{"formula": "Y₃Ga₄IrO₁₂", "sg": "Ia3̄", "xc": "hybrid DFT (HSE06)", "calculated lowest direct bandgap [eV]": 3.13, "calculated Eg^SOC [eV]": 2.86}